The reaction O-H* + Ru(EtCp)(dmpd) → O-Ru(EtCp)* + Hdmpd (Ru(EtCp)(dmpd) = (2,4-dimethylpentadienyl)(ethylcyclopentadienyl)ruthenium) at a full inhibitor layer of bis(dimethylamino)dimethylsilane (bound by SiMe2(NMe2)2 + H* → SiC4H12N* + C2H7N; 0.7 per nm²) on methylated amorphous SiO2 with 2.8 × 10¹⁴ Si-CH3/cm² and 1.4 × 10¹⁴ OH/cm² (SiOCH model) (1.45 nm² supercell, gas pressure 10 Pa) was studied in transition-state theory on r²SCAN+rVV10 (remark: not checked against measurements; a spectator ligand has slipped on or left its metal; from a constrained structure, not a true saddle; one patch of a glass that a learned potential made; the slab may have a lower form; the top may be a constrained point on the way into the layer; with estimated vibrations), where its decadic logarithm of the rate coefficient in s⁻¹ for reaction out of the adsorbed state at 250 °C equals -3.4 and its lg(k_rev/s⁻¹), T = 250 °C equals 5.7.
Within transition-state theory on rev-vdW-DF2//r²SCAN+rVV10, the reaction O-[C2H6ClSi]* + HfCl4 → O-HfCl3* + [C2H6ClSi]Cl at a full inhibitor layer of dichlorodimethylsilane (bound by SiMe2Cl2 + H* → SiC2H6Cl* + HCl; 3.3 per nm²), less one molecule per cell, on amorphous HfO2 with 6.7 OH/nm² (1.19 nm² supercell, gas pressure 10 Pa) (remark: not checked against measurements; an unconfirmed saddle; one patch of a glass that a learned potential made; with estimated vibrations) is found to have a decadic logarithm of the rate coefficient in s⁻¹ for reaction out of the adsorbed state at 250 °C of -3.5.